Calculated properties

## a-HfO2 on a-SiO2, Hf atom (bonded to 4 O at 1.95 to 2.09 Å and 2 F at 2.11 to 2.24 Å; bonded to the added F; 0.6 Å into the amorphous HfO2 from the interface) at an O vacancy with added 2 F (charge 0; 0.8 Å into the amorphous HfO2 from the interface) in a stack
HSE06 results
remark: one small model of the interface; includes a wider rearrangement of the stack
q_Hf (IAO, ground state): 1.70 e

## a-HfO2-coated MoS2 monolayer, Hf atom (bonded to 5 O at 1.90 to 2.12 Å; 2.2 Å from the defect's centre; 5.2 Å into the amorphous HfO2 from the interface) at an O vacancy (charge +2; 3.1 Å into the amorphous HfO2 from the interface) in a stack
HSE06 on HSE06+D3(BJ) geometries results
remark: one small model of the interface
q_Hf (IAO, ground state): 1.53 e

## a-HfO2-coated WSe2 monolayer, Hf atom (bonded to 7 O at 2.05 to 2.50 Å and 1 Cl at 2.38 Å; bonded to the added Cl; 2.8 Å into the amorphous HfO2 from the interface) at an O dangling bond (backed by one Hf) with Cl in place of the O (charge 0; 1.2 Å into the amorphous HfO2 from the interface) in a stack
HSE06 on HSE06+D3(BJ) geometries results
remark: one small model of the interface
q_Hf (IAO, ground state): 1.48 e

## a-HfO2-coated WS2 monolayer, Hf atom (bonded to 5 O at 1.91 to 2.18 Å and 1 Cl at 2.74 Å; bonded to the added Cl; 2.3 Å into the amorphous HfO2 from the interface) at an O dangling bond (backed by two Hf) with Cl in place of the O (charge 0; 1.0 Å into the amorphous HfO2 from the interface) in a stack
HSE06 on HSE06+D3(BJ) geometries results
remark: one small model of the interface
q_Hf (IAO, ground state): 1.50 e

## HfO2/SiO2 on Si(110), Hf atom (bonded to 6 O at 1.97 to 2.34 Å and 1 H at 2.03 Å; bonded to the added H; 1.2 Å into the amorphous HfO2 from the SiO2/HfO2 interface nearest the channel's lower face) at interstitial H (charge -1; 0.6 Å into the amorphous SiO2 from the SiO2/HfO2 interface nearest the channel's lower face) in a stack
HSE06 results
remark: one small model of the interface
q_Hf (IAO, ground state): 1.47 e